LDA run on WMoS2Te2 (Pm), sheet, 2 layers (remark: doubtful) finished: work function Φ = 5.98 eV
rev-vdW-DF2 run on BiSc2S(11-20) slab (R-3m), 7.6 Å film finished: work function Φ = 4.04 eV
HSE12+SOC run on InZnSr4, (110) thin film, about 8 Å thick finished: work function Φ = 2.84 eV
r2SCAN run on Cu5Ni(100) slab (C2/m), 15.0 Å film finished: work function Φ = 4.41 eV
PBEsol run on InPtSr(001) slab (P2_13), 7.0 Å film finished: work function Φ = 3.82 eV
PBEsol run on Sn5AuSb4(100) slab (I4/mmm), 6.4 Å film finished: work function Φ = 4.49 eV
PBEsol run on AlZn8Pt6(10-11) slab (R-3), 11.7 Å film finished: work function Φ = 4.66 eV
r2SCAN run on InAu2Y, (11-20) thin film, about 9 Å thick (on the ordered crystal's own axes), with Pd for the outermost Au finished: work function Φ = 3.93 eV